Computed values

Calculations on the (100) face of antiperovskite InLa3N with DFT (r2SCAN) yield a surface formation energy of 0.88 J m-2.